DFT results

crystal & space group & system & method & remark & result \\
\hline
tetragonal NbCrN & P4/nmm & - & r2SCAN meta-GGA & - & density of states within about 0.4 eV of the Fermi level 0.366 states/eV per atom \\
monoclinic aurous iodide & C2/m & V(Au)^0 (site 2 of 2), 32-atom host supercell, I-rich regime & mBEEF & doubtful: it includes the strain energy of another functional's geometry & formation energy -0.31 eV \\
rhombohedral LaPt4CuGa2 & R-3m & Zn(Ga), substituted fraction x = 1/8 & r²SCAN+SOC & - & density of states within about 0.4 eV of the Fermi level 0.415 states/eV per atom \\
Ca2Pt3NiSi4 & P-4m2 & neutral Si vacancy (site 2 of 3), 30-atom cell & HSE06 hybrid DFT & - & density of states within about 0.4 eV of the Fermi level 0.406 states/eV per atom \\
BaSrZrTaO6 & F-43m & - & HSE06 hybrid DFT & - & formation energy -3.15 eV/atom \\
orthorhombic CoNi5 & Cmmm & - & r2SCAN meta-GGA & - & density of states within about 0.4 eV of the Fermi level 1.059 states/eV per atom; spin polarisation near the Fermi level -75.20 %; largest spin moment on one atom 1.986 μB \\
monoclinic ordered Sn0.5Ge0.5Se2 & C2/c & freestanding sheet, 1-layer-thick film & r2SCAN meta-GGA & - & electron affinity 5.46 eV \\
orthorhombic Fe5Sb2As2 & Imm2 & - & PET-OMat-S (machine-learned potential) & - & transverse speed of sound in a polycrystal 2.495 km/s; elastic Debye temperature 331.5 K \\
tetragonal Cd2HgSTe2 & I-4m2 & - & DFT (PBEsol) & - & elastic constant C44 20.33 GPa; Poisson's ratio (Hill average) 0.361; longitudinal speed of sound in a polycrystal 3.225 km/s; transverse speed of sound in a polycrystal 1.505 km/s; elastic Debye temperature 160.7 K \\
orthorhombic RbC(010) & Pnma & 4.7 Å thick & r2SCAN meta-GGA & - & ionization energy 2.90 eV \\
orthorhombic WPt2Ge3 & Pmc2_1 & V(Ge)^0 (next to 2 Ge, 5 Pt and 1 W), 24-atom supercell, elemental reference states & SevenNet-0 (machine-learned potential) & doubtful: it relaxed to a cell whose proportions differ from the given one's by over 8% & formation energy 1.12 eV \\
NbVP & P31m & - & TM & - & density of states within about 0.4 eV of the Fermi level 0.641 states/eV per atom \\
Co3NiO8 & R-3m & sheet, 1 layer & HSE06 hybrid DFT & doubtful & electron affinity 6.98 eV \\
SrPtZn & P63/mmc & (11-20) surface, 6.5 Å film & r2SCAN meta-GGA & - & surface energy 0.96 J/m2 \\
cubic tungsten mononitride(110) & Pm-3m & 12.5 Å thick & HSE06 hybrid DFT & doubtful: it includes the strain energy of another functional's geometry & surface energy 3.67 J/m2 \\
rhombohedral Cs2K2HgSb2(11-20) & R-3m & 6.1 Å thick & HSE06 hybrid DFT & - & surface energy 0.17 J/m2 \\
orthorhombic LiUFe4P4 & Cmmm & - & DFT (PBEsol) & - & density of states within about 0.4 eV of the Fermi level 0.880 states/eV per atom \\
tetragonal LaRh4In6 & I-42m & - & HSE06 hybrid DFT & doubtful: it includes the strain energy of another functional's geometry & formation energy -0.61 eV/atom \\
cubic MgLaAgIn(110) & F-43m & 12.9 Å thick & DFT (PBEsol) & - & work function 3.53 eV \\
rhombohedral Th2S2SeH2 & R-3m & freestanding sheet, 2-layer-thick film & rVV10 & - & cleavage energy 0.37 J/m2 \\
trigonal NbCoTe2 & P3m1 & - & TM & doubtful: it includes the strain energy of another functional's geometry & formation energy -0.46 eV/atom \\
SrMg2PtGe & I4mm & Ag substituting for Mg, 1 in 10 & optB88-vdW & - & density of states within about 0.4 eV of the Fermi level 0.474 states/eV per atom \\
tetragonal Mg5CuZn4 & P4/mmm & Zn(Mg)^0 (site 3 of 3), 40-atom supercell, elemental reference states & MACE-MPA-0 (machine-learned potential) & - & formation energy -0.08 eV \\
K2TlGaF6 & R-3 & S substituting for F, 1 in 18 & B1WC & - & calculated widest gap near the Fermi level 3.237 eV; calculated gap between filled and empty levels 1.568 eV; net spin moment of the cell 1 μB; largest spin moment on one atom 0.410 μB \\